DFT results

BLYP run on MoCuO₄-III, (010) face, film thickness 14.5 Å (remark: not the ground state) finished: density of states N(E) averaged over approximately EF ± 0.2 eV = 0.323 states/eV per atom, spin polarization P close to the Fermi level = -27.50 %, largest on-site spin moment = 0.570 Bohr magnetons
r2SCAN+SOC run on BaAg3In4 in P4/mmm (remark: doubtful: it includes the strain energy of another functional's geometry) finished: formation energy = -0.26 eV atom⁻¹